Calculated properties

## monoclinic ZrO$_{2}$ [P2$_{1}$/c], complex formed by Sc at the Zr position and Y at the Zr position ($\mathrm{Sc_{Zr}}$–$\mathrm{Y_{Zr}}$), charge -1, spin 1/2, about C1 symmetry, nucleus: O with 2 Zr at 2.00 to 2.12 Å and 1 Y at 2.17 Å, 2.9 Å from the atom with the most spin
HSE results
remark: this charge is never the stable one
N$_{p}$↑ − N$_{p}$↓ in the atom's PAW sphere: 0.022 electrons

## α-Al$_{2}$O$_{3}$, complex formed by Hf at the Al position and Si at the Al position ($\mathrm{Hf_{Al}}$–$\mathrm{Si_{Al}}$), charge -1, spin 1/2, about C3 symmetry, nucleus: O with 3 Al at 1.85 to 1.95 Å and 1 Si at 1.87 Å, 1.87 Å from the atom with the most spin, mean of 3 alike
HSE results
remark: this charge is never the stable one
N$_{p}$↑ − N$_{p}$↓ in the atom's PAW sphere: 0.054 electrons

## polar orthorhombic HfO$_{2}$ [Pca2$_{1}$], complex formed by Si at the Hf position and an O vacancy ($\mathrm{Si_{Hf}}$–$\mathrm{V_{O}}$), charge -3, spin 1/2, on the O site with 3 Hf at a mean 2.10 Å, about C1 symmetry, nucleus: O with 1 Si at 1.79 Å and 2 Hf at 2.08 to 2.11 Å, 1.79 Å from the atom with the most spin
HSE results
remark: the electron may be partly the host's own
N$_{p}$↑ − N$_{p}$↓ in the atom's PAW sphere: 0.015 electrons

## β-Ga2O3 [C2/m], Ir on Ga's site, charge +1, spin 1/2, on the Ga site with 6 O at a mean 2.00 Å, about Cs symmetry, nucleus: O with 2 Ga at 1.88 Å and 1 Ir at 1.95 Å, 1.95 Å from the atom with the most spin
HSE results
N$_{p}$↑ − N$_{p}$↓ in the atom's PAW sphere: 0.103 electrons

## wurtzite AlN, complex formed by Ga at the Al position and an Al vacancy ($\mathrm{Ga_{Al}}$–$\mathrm{V_{Al}}$), charge -2, spin 1/2, about Cs symmetry, nucleus: N with 3 Al at 1.79 to 1.80 Å, 3.48 Å from the atom with the most spin, mean of 2 alike
HSE results
N$_{p}$↑ − N$_{p}$↓ in the atom's PAW sphere: 0.019 electrons

## HfZrO$_{4}$ [Pc], complex formed by Si at the Hf position and Si at the Hf position ($\mathrm{Si_{Hf}}$–$\mathrm{Si_{Hf}}$), polar orthorhombic phase, Hf and Zr in alternate (001) planes, charge +1, spin 1/2, about C1 symmetry, nucleus: O with 1 Si at 1.65 Å and 2 Zr at 2.18 to 2.34 Å, 2.56 Å from the atom with the most spin
HSE results
remark: a lower, rearranged state exists
N$_{p}$↑ − N$_{p}$↓ in the atom's PAW sphere: 0.046 electrons

## wurtzite GaN [P63mc], Ca on Ga's site next to interstitial Li, charge +1, spin 1/2, about Cs symmetry, nucleus: N with 4 Ga at 1.92 to 1.95 Å, 2.81 Å from the atom with the most spin, mean of 2 alike
HSE results
N$_{p}$↑ − N$_{p}$↓ in the atom's PAW sphere: 0.045 electrons

## rutile GeO$_{2}$ [P4$_{2}$/mnm], complex formed by Al at the Ge position and N at the O position ($\mathrm{Al_{Ge}}$–$\mathrm{N_{O}}$), charge +1, spin 1/2, about C1 symmetry, nucleus: O with 2 Ge at 1.85 to 1.87 Å and 1 Al at 1.92 Å, 2.39 Å from the atom with the most spin
HSE results
remark: this charge is never the stable one
N$_{p}$↑ − N$_{p}$↓ in the atom's PAW sphere: 0.059 electrons